Computed values

| Compound | Symmetry | Case | Method | Remark | Result |
|---|---|---|---|---|---|
| Ag$_{2}$GeHgTe$_{4}$ | I-4 | point defect Co$_{\mathrm{Ag}}$ (site 1 of 2), on 1 of 8 sublattice sites | HSE06 | doubtful: the moment doesn't fit the electron count, so bands are partly filled on this k-mesh | calculated widest DOS gap near the Fermi level E$_{F}$ 0.422 eV; calculated highest occupied to lowest unoccupied eigenvalue gap 0.000 eV; total magnetization of the cell 2.75 μ_B; largest local spin magnetic moment μ$_{spin}$ 2.406 μ_B |
| GaIrMnPt | I-4m2 | - | PBEsol | - | density of states N(E) averaged over approximately E$_{F}$ ± 0.4 eV 0.331 states/eV per atom; largest local spin magnetic moment μ$_{spin}$ 3.473 μ_B |
| Ir$_{4}$La$_{2}$Si$_{3}$V | P-4m2 | point defect Ir$_{\mathrm{i}}^{0}$, 30-site supercell | r²SCAN+D3(BJ) | - | density of states N(E) averaged over approximately E$_{F}$ ± 0.4 eV 0.516 states/eV per atom; largest local spin magnetic moment μ$_{spin}$ 0.967 μ_B |
| LaInO$_{3}$ (lanthanum indate) | P2$_{1}$/m | (010) surface, slab thickness = 4.1 Å | PBEsol | - | electron affinity 2.8 eV |
| Ag$_{2}$NaPS$_{4}$ | I-42m | point defect Vac$_{\mathrm{Ag}}^{0}$, 32 atoms per supercell, pure elements as reference | r²SCAN-L | doubtful: it includes the strain energy of another functional's geometry | ΔE$_{f}$ 0.6 eV |
| CFeLaN(100) | P4/nmm | slab thickness = 7.2 Å | BLYP | - | density of states N(E) averaged over approximately E$_{F}$ ± 0.2 eV 0.536 states/eV per atom |
| Ba$_{2}$Bi$_{2}$O$_{2}$Te$_{3}$ | C2/m | point defect Vac$_{\mathrm{Ba}}^{0}$, 27-site supercell | rev-vdW-DF2 | - | calculated widest DOS gap near the Fermi level E$_{F}$ 1.267 eV; calculated highest occupied to lowest unoccupied eigenvalue gap 0.000 eV |
| NNiOSc | Pmmm | point defect Vac$_{\mathrm{Sc}}^{0}$, 32-site supercell | PBEsol+DMFT | - | largest screened d-shell local moment in the paramagnetic phase 1.663 μ_B; max. instantaneous d moment 1.795 μ_B |
| La2Pd3CuAl4 | P-4m2 | neutral Cu-on-Pd antisite (5-fold site), 30-atom cell | r2SCAN | - | density of states N(E) averaged over approximately E$_{F}$ ± 0.4 eV 0.667 states/eV per atom |
| Ca4Sb2N | - | (100) film, about 10 Å thick (on the ordered crystal's own axes) | mBEEF | - | work function 4.2 eV |
| AuCu$_{3}$Pd(001) | C2/c | slab thickness = 6.5 Å | PBEsol | - | density of states N(E) averaged over approximately E$_{F}$ ± 0.2 eV 0.316 states/eV per atom |
| Ta6RhPt5 | Immm | (001) surface, 11.8 Å film | HISS | - | calculated band gap 0.0 eV |
| AgF$_{6}$Na$_{2}$Tl | R3 | - | evGW@r²SCAN | - | calculated widest DOS gap near the Fermi level E$_{F}$ 5.553 eV; calculated highest occupied to lowest unoccupied eigenvalue gap 5.553 eV |
| Y2V2O7 | Fd-3m | Hf substituting for V, 1 in 8 | PBEsol | - | substitution energy E$_{sub}$ -3.2 eV |
| Ca2MgO3 | P-3m1 | (11-20) surface, 9.7 Å film | sX-LDA | - | electron affinity 1.5 eV |
| Au$_{2}$NiPdSn$_{6}$(010) | P2$_{1}$/c | slab thickness = 9.6 Å | r²SCAN+rVV10 | - | density of states N(E) averaged over approximately E$_{F}$ ± 0.2 eV 0.453 states/eV per atom |